r2SCAN+rVV10 gives a shorted capacitor of wurtzite Zn0.67Mg0.33O (0001) between B-ended TiB2(0001) electrodes (8 cation planes thick, ordered alloy with zigzag chains of the rarer cation, AlB2-type TiB2 strained to fit the film, abrupt single-domain model, planes counted from the interface that the polarization points away from) (remark: not checked against measurements; the electrode is strained by up to 7.3%; an electrode reconstructed) an average Bader charge of the cations in cation plane 7 of 1.41 e and an average Bader charge of the cations in cation plane 8 of 1.35 e.
r2SCAN+rVV10 predicts that a ferroelectric o-phase (Pca21) ZrO$_2$ (001) layer between two grounded Ti-terminated TiN (111) contacts (8 cation planes thick, rock-salt TiN strained to fit the film, abrupt single-domain model, polarization counted from cubic fluorite, with 1/2 H added for each outermost cation at its top interface, polarized toward the top interface, planes counted from the interface that the polarization points away from) (remark: not checked against measurements) has an average Bader charge of the cations in cation plane 7 of 2.55 e and an average Bader charge of the cations in cation plane 8 of 2.13 e.
r2SCAN+rVV10 gives a RuAl(001)/KNbO$_3$(001)/RuAl(001) capacitor (P4mm film, Ru-terminated electrodes) under short-circuit boundary conditions (16 cation planes thick, NbO$_2$ bottom and KO top terminations, RuAl electrodes in the CsCl structure coherently strained to the film, atomically sharp monodomain model, upward polarization (toward the top interface), layer index counted from the interface P points away from) (remark: not checked against measurements; the electrode is strained by up to 5.8%) an average Bader charge of the cations in cation plane 7 of 2.86 e, an average Bader charge of the cations in cation plane 8 of 0.83 e, an average Bader charge of the cations in cation plane 9 of 2.86 e, an average Bader charge of the cations in cation plane 10 of 0.83 e, an average Bader charge of the cations in cation plane 11 of 2.86 e and an average Bader charge of the cations in cation plane 12 of 0.83 e.
r2SCAN+rVV10 predicts that a shorted capacitor of wurtzite AlN (0001) between IrAl(110) electrodes (8 cation planes thick, CsCl-type IrAl strained to fit the film, abrupt single-domain model, polarized from bottom to top, with one N vacancy in the outermost layer at the top interface, one per 83 Å², neutral cell, planes counted from the interface that the polarization points away from) (remark: not checked against measurements; the electrode is strained by up to 5.8%) has an average Bader charge of the cations in cation plane 7 of 2.32 e and an average Bader charge of the cations in cation plane 8 of 2.18 e.
r2SCAN+rVV10 predicts that a shorted capacitor of tetragonal (P4mm) KNbO3 (001) between Rh(001) electrodes (16 cation planes thick, ending in NbO2 below and KO above, fcc Rh strained to fit the film, abrupt single-domain model, polarized toward the top interface, planes counted from the interface that the polarization points away from) (remark: not checked against measurements) has an average Bader charge of the cations in cation plane 7 of 2.85 e, an average Bader charge of the cations in cation plane 8 of 0.83 e, an average Bader charge of the cations in cation plane 9 of 2.85 e, an average Bader charge of the cations in cation plane 10 of 0.83 e, an average Bader charge of the cations in cation plane 11 of 2.85 e and an average Bader charge of the cations in cation plane 12 of 0.83 e.
r2SCAN+rVV10 gives a wurtzite Al$_{0.67}$Sc$_{0.33}$N(0001) capacitor with short-circuited Mo(110) electrodes (8 cation planes thick, ordered alloy with zigzag chains of the rarer cation, bcc Mo strained to fit the film, abrupt single-domain model, with 1 N removed and 1 O added for each outermost cation at its top interface, polarized toward the top interface, planes counted from the interface that the polarization points away from) (remark: not checked against measurements) an average Bader charge of the cations in cation plane 7 of 2.25 e and an average Bader charge of the cations in cation plane 8 of 1.63 e.